- orthorhombic Co$_{4}$Pt$_{3}$Ni(010) slab (Immm), 9.3 Å thick layer: MACE-MPA-0 (machine-learned potential) surface formation energy 2.18 J m-2
- RuCu5 (C2/m), (100) surface, 7.7 Å film: HSE06 (remark: doubtful: it includes the strain energy of another functional's geometry) surface formation energy 1.53 J m-2
- CrB-type NbB(100) slab, 9.8 Å thick layer: SCAN+rVV10 (remark: doubtful: it includes the strain energy of another functional's geometry) surface formation energy 4.23 J m-2
- monoclinic Mg$_{2}$Zn$_{2}$S$_{3}$Te(010) slab (Cm), 6.0 Å thick layer: r2SCAN surface formation energy 0.47 J m-2
- tetragonal Sc$_{4}$Bi$_{2}$O(100) slab (I4/mmm), 6.4 Å thick layer: MACE-MPA-0 (machine-learned potential) surface formation energy 0.75 J m-2
- Hf4ZnAlN2 (P-6m2), (11-20) surface, 6.4 Å film: HSE06 (remark: doubtful: it includes the strain energy of another functional's geometry) surface formation energy 2.07 J m-2
- hexagonal La$_{3}$AgAl$_{3}$Ge$_{2}$(10$\bar{1}$0) slab (P$\bar{6}$2m), 6.3 Å thick layer: HSE03 (remark: doubtful: it includes the strain energy of another functional's geometry) surface formation energy 0.96 J m-2
- ilmenite-type ZnSnO$_{3}$(10$\bar{1}$1) slab (R$\bar{3}$), 13.1 Å thick layer: SevenNet-l3i5 (machine-learned potential) surface formation energy 1.48 J m-2
- monoclinic V$_{9}$Mo(110) slab (C2/m), 8.0 Å thick layer: PET-MAD-S 1.6 (machine-learned potential) surface formation energy 2.98 J m-2
- monoclinic Sn$_{5}$Se$_{6}$(010) slab (C2/m), 6.1 Å thick layer: PBEsol surface formation energy 0.67 J m-2
- rhombohedral CsCrSe$_{2}$(11$\bar{2}$0) slab (R$\bar{3}$m), 7.7 Å thick layer: HISS (remark: doubtful: it includes the strain energy of another functional's geometry) surface formation energy 0.38 J m-2
- AgIn (P21/m), (100) surface, 13.0 Å film: r2SCAN (remark: doubtful: it includes the strain energy of another functional's geometry) surface formation energy 0.58 J m-2
- trigonal Ba$_{2}$Ag(10$\bar{1}$0) slab (P$\bar{3}$m1), 12.3 Å thick layer: r2SCAN+SOC surface formation energy 0.41 J m-2
- orthorhombic YScAg$_{4}$(100) slab (Cmmm), 5.1 Å thick layer: r2SCAN+rVV10 surface formation energy 1.26 J m-2
- monoclinic Mg$_{3}$SSe$_{2}$(010) slab (Cc), 6.2 Å thick layer: MACE-MPA-0 (machine-learned potential) surface formation energy 0.51 J m-2
- hexagonal MnFe$_{2}$Co(11$\bar{2}$0) slab (P$\bar{6}$m2), 7.3 Å thick layer: MEAM (force field) surface formation energy 2.08 J m-2